{"formula": "Y2Cu2Ga", "sg": "Cmmm", "xc": "vdW-DF", "density of states within about 0.2 eV of the Fermi energy [states/eV per atom]": 0.697}
{"formula": "(10-10)-oriented Pb2Sn2S3Se surface", "sg": "R-3m, no. 166", "case": "4.8 Å thick film", "xc": "DFT-PBEsol", "theoretical smallest direct gap [eV]": 0.498}
{"formula": "La3YO6", "sg": "R-3, no. 148", "case": "substitutional P impurity at the O site (site 1 of 2), sublattice concentration 1/24", "xc": "DFT-PBEsol", "net spin magnetic moment per cell [μB]": 1, "highest spin magnetic moment among all atomic sites [μB]": 0.471}
{"formula": "VNiGa", "sg": "I4mm, no. 107", "xc": "DFT-PBEsol", "min. optical phonon freq. at Γ (imag. as negative) [cm^-1]": 184.5}
{"formula": "NpOSe", "sg": "P4/nmm", "case": "Cl substituting for Se, 1 in 8", "xc": "DFT-r2SCAN", "substitutional energy [eV]": -3.0}
{"formula": "(11-20)-oriented CoNi2Zn surface", "sg": "R-3m, no. 166", "case": "7.5 Å thick film", "xc": "MACE-MPA-0 (machine-learned potential)", "γ_surf [J m⁻²]": 2.0}
{"formula": "ScIrCoGa", "sg": "F-43m, no. 216", "case": "substitutional Nb impurity at the Sc site, sublattice concentration 1/8", "xc": "DFT-r2SCAN", "unit cell dimension a [angstrom]": 6.121, "average distance from the dopant site to its 8 nearest neighbors [angstrom]": 2.605, "relative variation of the volume per atom [%]": 1.538}
{"formula": "BaRuZnP", "case": "(100) film, about 8 Å thick (on the ordered crystal's own axes), with Ni for the outermost Ru", "xc": "DFT-r2SCAN", "density of states within about 0.2 eV of the Fermi energy [states/eV per atom]": 0.412}
{"formula": "TaSe2", "sg": "P-6m2", "case": "Ga substituting for Ta (site 3 of 3), 1 in 12", "xc": "DFT-r2SCAN", "density of states within about 0.4 eV of the Fermi energy [states/eV per atom]": 0.561}
{"formula": "RbAuO2", "sg": "P21/m, no. 11", "xc": "DFT-HSE06", "remark": "doubtful: two programs disagree under PBEsol", "unit cell dimension a [angstrom]": 4.794}
{"formula": "CuSnBi", "sg": "F-43m, no. 216", "case": "substitutional Al impurity at the Sn site, sublattice concentration 1/8", "xc": "DFT-r2SCAN", "remark": "doubtful", "substitutional energy [eV]": -0.1}
{"formula": "V2SnPt2Se10", "sg": "Cm, no. 8", "case": "2D form, N = 2 layers", "xc": "r2SCAN+D3(BJ)", "ionization potential (IP) [eV]": 5.7}
{"formula": "HfTiS2Se2", "sg": "Pm, no. 6", "case": "2D form, layer count 1", "xc": "DFT (LDA)", "electron affinity [eV]": 5.7}
{"formula": "In2Ga2SnO8", "sg": "P-1, no. 2", "xc": "DFT-HSE06", "remark": "doubtful: it relaxed to a cell whose proportions differ from the given one's by over 8%", "theoretical largest energy gap near the Fermi level [eV]": 3.052, "theoretical energy of the lowest unoccupied state relative to the highest occupied state [eV]": 3.052}
{"formula": "CuC4N2H4Cl2", "case": "substitutional Zn impurity at the Cu site in a sheet, sublattice concentration 1/4", "xc": "r2SCAN+D3(BJ)-ATM", "net spin magnetic moment per cell [μB]": 3, "highest spin magnetic moment among all atomic sites [μB]": 0.618}
{"formula": "Cs3PdH5", "sg": "P4/mbm, no. 127", "case": "neutral H vacancy (1-fold site), 36-atom simulation cell", "xc": "DFT-r2SCAN", "net spin magnetic moment per cell [μB]": 1, "highest spin magnetic moment among all atomic sites [μB]": 0.178}
{"formula": "(001)-oriented AgCu2Al surface", "sg": "Pmmn, no. 59", "case": "14.0 Å thick film", "xc": "DFT-PBEsol", "work function [eV]": 4.4}
{"formula": "Zr6MnIn2", "sg": "P-62m, no. 189", "case": "neutral Zr vacancy (14-fold site), 27-site supercell, all Δμ = 0 relative to the elemental phases", "xc": "DFT (LDA)", "remark": "doubtful: it includes the strain energy of another functional's geometry", "formation enthalpy [eV]": 3.4}
{"formula": "ordered PtS0.5Se1.5", "case": "substitutional In impurity at the Pt site (next to 6 Se) in a sheet, sublattice concentration 1/12", "xc": "DFT-HSE06", "remark": "doubtful: the moment doesn't fit the electron count, so bands are partly filled on this k-mesh", "theoretical largest energy gap near the Fermi level [eV]": 1.630, "theoretical energy of the lowest unoccupied state relative to the highest occupied state [eV]": 0.000, "net spin magnetic moment per cell [μB]": 0.500, "highest spin magnetic moment among all atomic sites [μB]": 0.057}
{"formula": "TaIrO4", "sg": "C2/m, no. 12", "xc": "r2SCAN+D3(BJ)-ATM", "ΔE_f [eV atom⁻¹]": -2.0}
{"formula": "(100)-oriented Ni3Si surface", "sg": "I4/mmm, no. 139", "case": "8.7 Å thick film", "xc": "DFT-HSE06", "work function [eV]": 4.7}
{"formula": "Mg4HgSeTe4", "sg": "Imm2", "xc": "DFT-r2SCAN", "Debye temperature from elastic constants [K]": 183.7}
{"formula": "Ta5Al3", "sg": "Cmmm, no. 65", "case": "substitutional In impurity at the Al site (next to 4 Al and 8 Ta), sublattice concentration 1/12", "xc": "GAM", "substitutional energy [eV]": 1.1}
{"formula": "(10-10)-oriented YPd2Sn surface", "sg": "P63/mmc, no. 194", "case": "3.9 Å thick film", "xc": "mBEEF", "remark": "doubtful", "density of states within about 0.2 eV of the Fermi energy [states/eV per atom]": 0.580}
{"formula": "Ti2CoCu3Al2", "sg": "Pm, no. 6", "case": "substitutional Ga impurity at the Al site (5-fold site), sublattice concentration 1/8", "xc": "rev-vdW-DF2", "density of states within about 0.4 eV of the Fermi energy [states/eV per atom]": 0.697}
{"formula": "TaNi5", "sg": "C2/m", "case": "(100) surface, 7.6 Å film", "xc": "HSE12s", "theoretical VBM–CBM gap [eV]": 0.0}
{"formula": "BaCo2Ga5", "sg": "Immm", "case": "(100) surface, 10.1 Å film", "xc": "N12", "remark": "doubtful: it includes the strain energy of another functional's geometry", "γ_surf [J m⁻²]": 1.2}
{"formula": "Na2TiNi2S4", "sg": "P-1, no. 2", "case": "substitutional Co impurity at the Ni site, sublattice concentration 1/6", "xc": "DFT-r2SCAN", "density of states within about 0.4 eV of the Fermi energy [states/eV per atom]": 0.382, "spin polarisation of the electronic states near the Fermi level [%]": -55.55, "net spin magnetic moment per cell [μB]": 6.573, "highest spin magnetic moment among all atomic sites [μB]": 2.190}
{"formula": "ZnGeO3", "sg": "Pnma", "case": "Pt substituting for Ge, 1 in 8", "xc": "r2SCAN+rVV10+SOC", "theoretical largest energy gap near the Fermi level [eV]": 2.195, "theoretical energy of the lowest unoccupied state relative to the highest occupied state [eV]": 2.195}
{"formula": "TiPdAu", "sg": "I4mm, no. 107", "xc": "DFT-PBEsol", "cell volume per atom [A^3/atom]": 16}
{"formula": "CaIn6Sn", "sg": "P4/mmm, no. 123", "xc": "r2SCAN+SOC", "remark": "doubtful", "density of states within about 0.4 eV of the Fermi energy [states/eV per atom]": 0.411}
{"formula": "(010)-oriented Ca3Cu2O5 surface", "sg": "Immm, no. 71", "case": "3.8 Å thick film", "xc": "SevenNet-0 (machine-learned potential)", "γ_surf [J m⁻²]": 1.0}